r2SCAN gives monoclinic SnTa2Se4 (No. 12) (remark: doubtful: it includes the strain energy of another functional's geometry) a ΔEf of -0.70 eV atom⁻¹.
r²SCAN-L gives tetragonal Ca5In4Sn (No. 123) a computed Eg of 0.00 eV.